First-principles data

Calculations on an O atom (bonded to 1 In and 3 Zn; 3.11 Å from the defect) at interstitial H (charge -1; as H on metal; nearest metals In at 1.9 Å, Ga at 2.0 Å, Zn at 2.6 Å, Ga at 3.1 Å and Zn at 3.4 Å) in InGaZnO4 with an amorphous structure with HSE06 on r2SCAN geometries (remark: such values missed their lab check; a learned potential made the glass; usually not the lowest form at this charge) yield a quadrupole coupling C_Q of ¹⁷O of 3.34 MHz.